## polar orthorhombic (Pca21) HfO2 with Ca on 3.12% of the cation sites and compensating vacancies on 1.56% of the O sites, (111) film at +1% biaxial strain, one quasi-random Hf31CaO63 cell
PBEsol results
remark: not checked against measurements
lattice constant a: 5.255 angstrom
b: 5.044 angstrom
unit-cell parameter c: 5.076 angstrom

## otherwise H-covered 4H-SiC(000-1) with bilayer steps, reaction SiH2Cl2(g) → SiHCl2* + H* (dissociative adsorption; SiHCl2 goes to the Si atom and H to the C atom) at an atom of a step's edge and the lower terrace's nearest (bare Si and bare C), 2.62 nm² cell
r2SCAN+rVV10 results
ZPE(adsorbed state before reaction) − ZPE(separated reactants): 0.01 eV
change in the product's energy relative to the separated reactants on including ZPE: 0.12 eV

## Hf0.5Zr0.5O2 (polar orthorhombic, Pca2_1) co-doped with Al on 6.25% and Si on 3.12% of cation sites, with charge-compensating vacancies on 1.56% of the O sublattice, zero pressure, one Zr15Hf14Al2SiO63 SQS
r2SCAN+rVV10 results
remark: not checked against measurements; the polar phase is strongly distorted
lattice constant a: 5.248 angstrom
b: 4.991 angstrom
unit-cell parameter c: 5.042 angstrom

## baddeleyite (ZrO2), substitutional F on the O site (F_O), charge 0, spin 1/2, on the O site with 3 Zr at a mean 2.09 Å, about C1 symmetry, nucleus: Zr with 7 O at 2.08 to 2.27 Å, 3.25 Å from the atom with the most spin
r2SCAN on HSE06 geometries results
remark: hardly checked against measurements for such a metal; the orbital term is left out, and may be large; the isotropic part lacks core polarization; in a test radical the isotropic part was over 25% off the all-electron value
⁹¹Zr anisotropic hyperfine coupling constant b (A∥ = a + 2b): -5.54 MHz

## clean NiSi(010) (Pnma setting, b the shortest axis), surface Ni atom (bonded to 4 Si, and to Cl of the adsorbate; 0.2 Å above the adsorbate-free surface's top heavy atom; one of 2 alike) beside reacted WOCl4 (split into Cl3OW (on Ni and Si) and Cl (on Si)), surface coverage 0.89 nm⁻²
RPBE ΔSCF on r2SCAN+rVV10 geometries results
remark: its lab check passed, but had no case like this; the thin slab distorts; the surface is metastable, as it has a lower form; other products may be lower
Ni 2p3/2 core-level shift with respect to the substrate line: -0.89 eV

## clean Si(111)-(2×2) adatom reconstruction, reaction GaCl3(g) → GaCl2* + Cl* (dissociative adsorption; GaCl2 goes to the Si rest atom and Cl to the Si adatom) at an adatom and the nearest rest atom (bare Si and bare Si), cell cross-section 1.54 nm² parallel to the surface
r2SCAN+rVV10 results
d_Ga-Si (new bond, final state): 2.37 angstrom
d_Cl-Si (new bond, final state): 2.07 angstrom

## Si3H8 adsorbed on Si/Ti-terminated C54-TiSi2(131) (axes a < b < c)
detailed balance with unit sticking on r2SCAN+rVV10//rev-vdW-DF2 results
remark: the same calculation in rev-vdW-DF2 missed its lab check on binding energies
log10 of the desorption rate constant in s⁻¹ at 200 °C: -6.4
log10 of the desorption rate constant in s⁻¹ at 300 °C: -1.8
log10 of the desorption rate constant in s⁻¹ at 400 °C: 1.4

## Ta2N (P-3m1), r2SCAN structure
r2SCAN results
Sharvin conductance per unit area through the (0001) plane: 0.922 ×10¹⁵ S/m²
Sharvin conductance per unit area through the (10-10) plane: 0.706 ×10¹⁵ S/m²
Sharvin conductance per unit area through the (11-20) plane: 0.707 ×10¹⁵ S/m²
Sharvin conductance per unit area through the (10-11) plane: 0.760 ×10¹⁵ S/m²